Calculated properties

Compound  Space group  System  Functional  Result
In4AlP4As  Imm2  -  PET-OMAD-S (machine-learned potential)  ΔEf -0.3 eV/atom
SrRu2BGe2  P4/mmm, tetragonal  -  SOGGA  density of states within about 0.2 eV of the Fermi energy 0.363 states/eV per atom
RbNa2As  Fm-3m  -  SevenNet-l3i5 (machine-learned potential)  polycrystalline longitudinal elastic wave velocity vl 3.174 km s⁻¹; S-wave velocity of the polycrystalline material 1.481 km s⁻¹; elastic Debye temperature θD 164.5 K
SrCoS2O8  C2/m, monoclinic  on the lattice of BaCoS2O8  HSE06  lowest optical phonon frequency at Γ (imaginary shown as negative) -36.42 1/cm